Computed values

At the DFT (r2SCAN) level, a (112) slab of tetragonal AlNi2Hf2Sb in No. 122 (no spin) (remark: may be polar) shows a surface energy of 1.93 J/m².

According to DFT (r2SCAN), a (001) slab of monoclinic MgSc8S16H6 in No. 5 has a surface energy of 0.38 J/m².

At the r2SCAN+rVV10 level, a (111) slab of cubic TaLi3Te4 in No. 215 (remark: may be polar) shows a surface energy of 0.39 J/m².

According to DFT (r2SCAN), the (10-2) surface of La2BC in P21/m has a surface energy of 0.72 J/m².

According to r2SCAN+rVV10, a (310) slab of orthorhombic Al3AsP2 in No. 36 has a surface energy of 0.98 J/m².

According to r2SCAN+rVV10, a (0001) slab of trigonal W18CS35 in No. 156 has a surface energy of 0.19 J/m².

At the DFT (r2SCAN) level, a (02-21) slab of trigonal Ir2La4O9 in No. 150 (remark: may be polar) shows a surface energy of 1.11 J/m².

At the DFT (r2SCAN) level, the (001) surface of TiNiPd in P4/nmm (no spin) shows a surface energy of 1.54 J/m².

At the DFT (r2SCAN) level, a (100) slab of monoclinic Pb8Li6NaCl24 in No. 5 shows a surface energy of 0.07 J/m².

At the r2SCAN+U level, the (112) surface of CuCrO4 in Cmcm shows a surface energy of 0.41 J/m².

At the DFT (r2SCAN) level, a (0001) slab of rhombohedral Hf3C2S2 in No. 166 shows a surface energy of 0.06 J/m².

At the r2SCAN+rVV10 level, a (01-12) slab of trigonal ordered NaSn0.75Ge0.25P in No. 156 (remark: may be polar) shows a surface energy of 0.74 J/m².